Calculated properties

According to HSE06, a Pd dopant on an Au site (Pd_Au) (next to 11 Au, 1 Pt and 1 Sr) in SrPtAu₁₁ [P1̄] (1 out of 22) has an energy of substitution of -0.23 eV.
According to LDA, a B dopant on an Al site (B_Al) (site 3 of 3) in In₄GaAl₃N₈ [P3m1] (1 out of 9) (remark: doubtful: it includes the strain energy of another functional's geometry) has an energy of substitution of 3.20 eV.
According to r2SCAN+rVV10, a Mo dopant on a Ti site (Mo_Ti) in tausonite (strontium titanium oxide) (1 out of 8) has an energy of substitution of 4.33 eV.
At the PBEsol level, a Ni dopant on a Si site (Ni_Si) in Ti₃FeAl₃Si₂ [P31m] (1 out of 6) shows an energy of substitution of 0.03 eV.
At the r2SCAN-L level, a Zr dopant on a Ta site (Zr_Ta) (site 2 of 3) in TiTa₅Al₂C₄ [P3̄m1] (1 out of 20) (remark: doubtful: it includes the strain energy of another functional's geometry) shows an energy of substitution of -0.31 eV.
According to MS-B86bl, a Sn dopant on a Se site (Sn_Se) (next to 1 Ti and 2 Zr) in ZrTiSe₄ [P2/m] (1 out of 16) (remark: doubtful: it includes the strain energy of another functional's geometry) has an energy of substitution of 2.36 eV.
According to r2SCAN, As substituting for Te (site 1 of 2) in CdZn3S2Te2 [P3m1] (1 in 8) has an energy of substitution of 1.01 eV.
According to PET-OMat-S (machine-learned potential), a Ga dopant on a Ge site (Ga_Ge) (site 1 of 2) in SrLaRu₂Ge₂ [P4mm] (1 out of 8) has an energy of substitution of 0.53 eV.
According to PBEsol, an Er dopant on a Pb site in rock-salt lead monotelluride [Fm-3m, no. 225] (1 in 16) (remark: doubtful) has an energy of substitution of -2.26 eV.
At the HSE06 level, a C dopant on a N site (C_N) in Hf₄ZnN₂S [P6̄m2] (1 out of 8) (remark: doubtful: it includes the strain energy of another functional's geometry) shows an energy of substitution of 0.72 eV.
According to PBEsol, a Ni dopant on a Sn site (Ni_Sn) in RhSn₂ [I4/mcm] (1 out of 16) (remark: doubtful) has an energy of substitution of 1.51 eV.
According to r2SCAN, a S dopant on a C site (S_C) in VMoC [Pca2₁] (1 out of 8) has an energy of substitution of 1.27 eV.
At the r2SCAN+D3(BJ) level, O substituting for N (site 3 of 8) in InGa4Al3N8 [Pm] (1 in 16) shows an energy of substitution of -0.62 eV.
At the optB88-vdW level, a Te dopant on a Se site (Te_Se) (next to 1 Pt and 2 Ti) in TiPtS₂Se₂ [Pm] (1 out of 8) (remark: doubtful: it includes the strain energy of another functional's geometry) shows an energy of substitution of 0.43 eV.
According to PET-MAD-S 1.6 (machine-learned potential), a Bi dopant on a Te site (Bi_Te) (site 2 of 2) in Ge₆SSe₃Te₂ [P1] (1 out of 8) (remark: doubtful: it relaxed to a cell whose proportions differ from the given one's by over 8%) has an energy of substitution of 1.04 eV.
According to LDA, a Hg dopant on an Al site (Hg_Al) (8-fold site) in Ca₃Ag₂Al₉ [C2/m] (1 out of 18) (remark: doubtful: it includes the strain energy of another functional's geometry) has an energy of substitution of -0.27 eV.
According to PBEsol, a Ga dopant on a Ge site (Ga_Ge) in LaAg₂SnGe [I4mm] (1 out of 5) has an energy of substitution of 0.00 eV.
According to rev-vdW-DF2, an As dopant on a S site (As_S) (site 1 of 4) in ZrTeS₄ [Pmn2₁] (1 out of 16) has an energy of substitution of 2.20 eV.
At the r2SCAN+SOC level, Zn substituting for Sn in Ti4C2GeSn [P-6m2] (1 in 4) shows an energy of substitution of -0.09 eV.
At the r2SCAN level, a Ru dopant on a Si site (Ru_Si) (site 1 of 3) in HP2-silicon disulfide [P2₁/c] (1 out of 12) shows an energy of substitution of 2.46 eV.
According to PBEsol, an Ir dopant on a Ti site (Ir_Ti) in L12 TiPt₃ [Pm3̄m] (1 out of 8) has an energy of substitution of 4.28 eV.
According to MACE-MPA-0 (machine-learned potential), a Br dopant on a Se site (Br_Se) (5-fold site) in IrIn₆Se₂S [P1] (1 out of 6) has an energy of substitution of -0.36 eV.
At the BEEF-vdW level, a Ti dopant on a Ta site (Ti_Ta) in K₄Ta₃BiO₁₂ [Im3̄m] (1 out of 6) shows an energy of substitution of 2.13 eV.
According to r2SCAN+rVV10, a Pt dopant on a Rh site (Pt_Rh) in Rh₂In₉ [P2₁/c] (1 out of 8) has an energy of substitution of 0.06 eV.